| Formula | Symmetry | Method | Magnetic moment per atom [μB per atom] |
|---|---|---|---|
| K3NaRu2O8 | P-3m1 | r²SCAN | 0.00 |
| Ag2ZrTeO6 | R3 | r²SCAN | 0.00 |
| Cs2In2As2O | C2/m | r2SCAN+rVV10 | 0.00 |
| Ti4SiN2 | Cmcm | r²SCAN | 0.00 |